First-principles data

Q: What does r²SCAN give for KAg3TiSe4 (space group P-43m)?
A: The hole complexity factor at 600 K and p = 10²¹ cm⁻³ is 2.8.